Computed values

Within r2SCAN+rVV10, N substituting for O (3-fold site) in CoSO4 [Pnma] (1 in 32) (remark: not the ground state) is found to have a substitutional energy of 4.02 eV.
A substitutional Ir impurity at the Ga site in 2H β-gallium monoselenide (1 in every 16 substituted) was studied in r2SCAN+D3(BJ)-ATM (remark: doubtful: it includes the strain energy of another functional's geometry), where its substitutional energy equals 2.71 eV.
A substitutional Ga impurity at the Si site in Pt3Si [#62] (1 in every 8 substituted) was studied in r2SCAN+rVV10+SOC (remark: doubtful: it includes the strain energy of another functional's geometry), where its substitutional energy equals 0.29 eV.
Within PET-OMAD-S (machine-learned potential), a substitutional Al impurity at the Mo site in A15 Mo3Sn [#223] (1 in every 24 substituted) is found to have a substitutional energy of 0.41 eV.
Within r2SCAN, a substitutional Ag impurity at the Ta site in B-ditantalum pentoxide (1 in every 8 substituted) is found to have a substitutional energy of 13.80 eV.
Within HSE06, Ag substituting for In in Ca2Zn2In [P4/mbm] (1 in 6) (remark: doubtful: it includes the strain energy of another functional's geometry) is found to have a substitutional energy of 0.63 eV.
Within rVV10, Sn substituting for Se (site 1 of 4) in TaSe2 [P-6m2] (1 in 32) (remark: doubtful: the cells may differ in a second way, such as a distortion that only some of them made, so their differences needn't come from the stated change) is found to have a substitutional energy of 1.88 eV.
Within r2SCAN+rVV10, a substitutional In impurity at the Pd site (11-fold site) in Pd2Si (dipalladium silicide) [#157] (1 in every 18 substituted) (remark: doubtful) is found to have a substitutional energy of 1.55 eV.
Within vdW-DF-cx, O substituting for S (site 4 of 4) in Sc5S7 [C2/m] (1 in 21) (remark: doubtful: it includes the strain energy of another functional's geometry) is found to have a substitutional energy of -1.29 eV.
A substitutional O impurity at the N site in YTaN2 [#166] (1 in every 14 substituted) was studied in HSE06, where its substitutional energy equals -1.45 eV.
A substitutional S impurity at the Se site (next to 1 Ir and 2 Sn) in IrSnSe4 [#12] (1 in every 24 substituted) was studied in PET-OMat-S (machine-learned potential) (remark: doubtful: it includes the strain energy of another functional's geometry), where its substitutional energy equals 0.00 eV.
Within r2SCAN, a substitutional Li impurity at the Pd site in ZrPdSi [#62] (1 in every 8 substituted) is found to have a substitutional energy of 1.47 eV.
Within MACE-MPA-0 (machine-learned potential), Gd substituting for La (site 1 of 2) in cubic La2O3 [Ia-3] (1 in 16) is found to have a substitutional energy of 0.07 eV.
Within MACE-MPA-0 (machine-learned potential), a substitutional Sc impurity at the Ta site (3-fold site) in Ta3AlC2 [#194] (1 in every 24 substituted) is found to have a substitutional energy of -0.19 eV.
A substitutional Ag impurity at the Zr site in Al4Zr2C5 [#166] (1 in every 6 substituted) was studied in PET-OMAD-S (machine-learned potential), where its substitutional energy equals 6.35 eV.
Within HSE06, a substitutional Ti impurity at the vanadium site in Sc3VRu4 [#166] (1 in every 4 substituted) is found to have a substitutional energy of -0.72 eV.